Task: estimate the GGA-PBEsol result for Si2GeC in P-4m2 (remark: doubtful: the cell and its end members may not have kept one structure).
Answer: enthalpy of mixing ΔH_mix from the F-43m end members SiGe and SiC 406.4 meV atom⁻¹